DFT results

DFT (r2SCAN) predicts that the vacancy-Si pair (VO–SiGa) in indium gallium zinc oxide (InGaZnO4) (P2/m) (with its cations ordered, on the O site with 1 Ga + 3 In neighbours at a mean 2.15 Å, net spin 1 μB at charge +2 and 0 μB at charge +1, in a metastable form at charge +1) (remark: one charge is never the lowest (negative U); the pair isn't bound at some charges; such barriers missed their lab check, and real ones can be far lower) has a classical activation energy for electron capture at charge +2, from the CC diagram of 0.10 eV and a classical barrier to hole trapping by the defect in charge state +1, from configuration-coordinate curves of 0.22 eV.
r2SCAN+rVV10 on rev-vdW-DF2 geometries predicts that an ordered monolayer of the aminosilane C8H21NSi (O-H* + R-SiMe2(NMe2) → O-SiMe2R* + HNMe2, R = butyl) on α-quartz SiO2(0001) with 9.7 geminal silanols per nm² (1.95 molecules per nm², 2 per cell) (remark: not checked against measurements) has a SAM formation energy per molecule vs the unfunctionalized surface and gas-phase precursor (negative if exothermic) of -0.89 eV.